Calculated properties

Crystal, Functional, C–C distance at the transition state (breaking bond) [angstrom], "Magnitude of the imaginary vibrational wavenumber at the saddle point, slab kept rigid [cm^-1]", net Bader charge of the adsorbate at the transition state [e], ZPE correction to the forward barrier [eV]
ring opening of adsorbed cyclo[C(CHC)CHCHCHCH] to CHCHCHC(CH)CHC* on Ru(0001), rev-vdW-DF2, 1.99, 428, -1.10, -0.08
breakdown of CHCCH already adsorbed on molybdenum (110) into CHC* and CH*, rev-vdW-DF2, 1.96, 386, -1.89, -0.05
the reaction cyclo[C(CHC)CCHCHCH]* → CCHCHCHCCHC* on Rh(211), rev-vdW-DF2, 1.94, 465, -0.83, -0.09